DFT results

Fe2RhPt (space group #65) by DFT (r2SCAN) => formation energy -0.26 eV per atom
C5H10Cl2CuN4 (space group #2) by r2SCAN+rVV10 => elastic constant (C24) 2.0 GPa, elastic constant (C25) -0.2 GPa, elastic constant (C26) -1.0 GPa, elastic constant (C34) 7.0 GPa, elastic constant (C35) 2.2 GPa, elastic constant (C36) 0.7 GPa
LiWP2O7 (space group #4) by r2SCAN+U => other spins edge below the valence band top 2.27 eV, other spins edge above the conduction band bottom 0.31 eV
Ti10CuSb5 (space group I422) by DFT (r2SCAN) => resistivity times mean free path along worst axis 48.1 ×10⁻¹⁶ Ω m²